Calculations on the Mössbauer signal from 121Sb nuclei in CdSbO<sub>2</sub>I (space group P2<sub>1</sub>/m, No. 11) with r2SCAN yield a Sb isomer shift relative to InSb of -4.69 mm/s, an eQV_zz(Sb) of 13.13 mm/s, an electric field gradient (EFG) V<sub>zz</sub> at antimony nuclei of -30.0 ×10²¹ V/m² and an EFG asymmetry parameter η at the Sb site of 0.47.
Calculations on the Mössbauer signal from 121Sb nuclei in Sn<sub>4</sub>BiSb<sub>3</sub> (space group Pm-3m, No. 221) with r2SCAN+rVV10 yield a Sb isomer shift relative to InSb of -1.43 mm/s, an eQV_zz(Sb) of 0.46 mm/s, an electric field gradient (EFG) V<sub>zz</sub> at antimony nuclei of -1.05 ×10²¹ V/m² and an EFG asymmetry parameter η at the Sb site of 0.00.
Calculations on the 121Sb Mössbauer spectrum of PrOs4Sb12 (space group Im-3) with r2SCAN yield a Sb isomer shift relative to InSb of 0.05 mm/s, an eQV_zz(Sb) of 8.82 mm/s, an electric field gradient (EFG) V<sub>zz</sub> at antimony nuclei of -20.1 ×10²¹ V/m² and an EFG asymmetry parameter η at the Sb site of 0.47.
With r2SCAN+rVV10, we obtain for the Mössbauer signal from 121Sb nuclei in La<sub>3</sub>GeSb (space group Cmcm, No. 63) a Sb isomer shift relative to InSb of 1.20 mm/s, an eQV_zz(Sb) of 3.44 mm/s, an electric field gradient (EFG) V<sub>zz</sub> at antimony nuclei of -7.84 ×10²¹ V/m² and an EFG asymmetry parameter η at the Sb site of 0.52.
Calculations on the Mössbauer signal from 121Sb nuclei in Ba<sub>6</sub>Sb<sub>2</sub>PN (space group P2<sub>1</sub>/c, No. 14) with r2SCAN+rVV10 yield a Sb isomer shift relative to InSb of 1.00 mm/s, an eQV_zz(Sb) of 1.84 mm/s, an electric field gradient (EFG) V<sub>zz</sub> at antimony nuclei of -4.20 ×10²¹ V/m² and an EFG asymmetry parameter η at the Sb site of 0.87.
Calculations on the 121Sb Mössbauer spectrum of CsKCd2BiSb (space group P3m1) with r2SCAN+rVV10 yield a Sb isomer shift relative to InSb of 0.76 mm/s, an eQV_zz(Sb) of 9.39 mm/s, an electric field gradient (EFG) V<sub>zz</sub> at antimony nuclei of -21.4 ×10²¹ V/m² and an EFG asymmetry parameter η at the Sb site of 0.00.
With r2SCAN, we obtain for the Mössbauer signal from 121Sb nuclei in SrRuRhSb<sub>2</sub> (space group I-4m2, No. 119) a Sb isomer shift relative to InSb of 1.24 mm/s, an eQV_zz(Sb) of -4.72 mm/s, an electric field gradient (EFG) V<sub>zz</sub> at antimony nuclei of 10.8 ×10²¹ V/m² and an EFG asymmetry parameter η at the Sb site of 0.61.
With r2SCAN+rVV10, we obtain for the Mössbauer signal from 121Sb nuclei in La<sub>7</sub>Bi<sub>2</sub>SbN<sub>2</sub> (space group I4/mmm, No. 139) a Sb isomer shift relative to InSb of 1.70 mm/s, an eQV_zz(Sb) of 0.38 mm/s, an electric field gradient (EFG) V<sub>zz</sub> at antimony nuclei of -0.87 ×10²¹ V/m² and an EFG asymmetry parameter η at the Sb site of 0.00.
Calculations on the 121Sb Mössbauer spectrum of La6NiSb2 (space group P-62m) with r2SCAN+rVV10 yield a Sb isomer shift relative to InSb of 1.32 mm/s, an eQV_zz(Sb) of 0.88 mm/s, an electric field gradient (EFG) V<sub>zz</sub> at antimony nuclei of -2.01 ×10²¹ V/m² and an EFG asymmetry parameter η at the Sb site of 0.68.
With r2SCAN, we obtain for the 121Sb Mössbauer spectrum of Sr2Pd4In3Sb (space group P-4m2) a Sb isomer shift relative to InSb of 0.67 mm/s, an eQV_zz(Sb) of 5.90 mm/s, an electric field gradient (EFG) V<sub>zz</sub> at antimony nuclei of -13.4 ×10²¹ V/m² and an EFG asymmetry parameter η at the Sb site of 0.00.
Calculations on the Mössbauer signal from 121Sb nuclei in Lu<sub>3</sub>Au<sub>3</sub>Sb<sub>4</sub> (space group I-43d, No. 220) with r2SCAN yield a Sb isomer shift relative to InSb of 0.42 mm/s, an eQV_zz(Sb) of 9.49 mm/s, an electric field gradient (EFG) V<sub>zz</sub> at antimony nuclei of -21.6 ×10²¹ V/m² and an EFG asymmetry parameter η at the Sb site of 0.00.
Calculations on the Mössbauer signal from 121Sb nuclei in Pt<sub>2</sub>RhSb (space group P4/mmm, No. 123) with r2SCAN yield a Sb isomer shift relative to InSb of 1.25 mm/s, an eQV_zz(Sb) of -3.45 mm/s, an electric field gradient (EFG) V<sub>zz</sub> at antimony nuclei of 7.88 ×10²¹ V/m² and an EFG asymmetry parameter η at the Sb site of 0.00.
Calculations on the Mössbauer signal from 121Sb nuclei in K<sub>2</sub>SbF<sub>6</sub> (space group P4<sub>2</sub>/mnm, No. 136) with r2SCAN yield a Sb isomer shift relative to InSb of -2.63 mm/s, an eQV_zz(Sb) of -1.20 mm/s, an electric field gradient (EFG) V<sub>zz</sub> at antimony nuclei of 2.73 ×10²¹ V/m² and an EFG asymmetry parameter η at the Sb site of 0.57.
Calculations on the Mössbauer signal from 121Sb nuclei in Fr<sub>2</sub>KSbBr<sub>6</sub> (space group Fm-3m, No. 225) with r2SCAN+rVV10 yield a Sb isomer shift relative to InSb of -10.06 mm/s and an eQV_zz(Sb) of 0.00 mm/s.
With r2SCAN+rVV10, we obtain for the Mössbauer signal from 121Sb nuclei in paraelectric SbSI a Sb isomer shift relative to InSb of -6.40 mm/s, an eQV_zz(Sb) of 8.79 mm/s, an electric field gradient (EFG) V<sub>zz</sub> at antimony nuclei of -20.0 ×10²¹ V/m² and an EFG asymmetry parameter η at the Sb site of 0.09.
Calculations on the Mössbauer signal from 121Sb nuclei in AgSb<sub>2</sub>Te<sub>3</sub> (space group Immm, No. 71) with r2SCAN+rVV10 yield a Sb isomer shift relative to InSb of -5.00 mm/s, an eQV_zz(Sb) of 6.45 mm/s, an electric field gradient (EFG) V<sub>zz</sub> at antimony nuclei of -14.7 ×10²¹ V/m² and an EFG asymmetry parameter η at the Sb site of 0.02.